## m-HfO₂(001) on a-SiO₂, Hf atom (bonded to 5 O at 1.97 to 2.29 Å; 1.9 Å from the defect's centre; 1.1 Å into the monoclinic HfO2 from the interface) at an O vacancy (charge +1; spin moment 1 μB; 0.7 Å into the monoclinic HfO2 from the interface) in a stack
PBEsol ΔSCF on HSE06 geometries results
remark: atoms' shifts narrowly missed their lab check; one small model of the interface; the frozen core made Hf's shifts 21% too large in test molecules
Hf 4f binding-energy shift excluding final-state screening, referenced to the average inside monoclinic HfO₂ without the defect: 0.54 eV
final-state binding-energy shift ΔE_final of Hf 4f w.r.t. the interior average of pristine monoclinic-phase HfO₂: -0.30 eV